DFT (PBE) predicts that CoMoSi (#216) has a net magnetic moment μ of 0.3 μB/atom.
r2SCAN+rVV10 gives MoNbS4 (#187) an average volume per atom of 19 Å3/atom.